## YSc2In3N6 (C2/m)
PBEsol results
remark: without LO-TO splitting
highest-frequency Γ mode without LO–TO splitting: 552 1/cm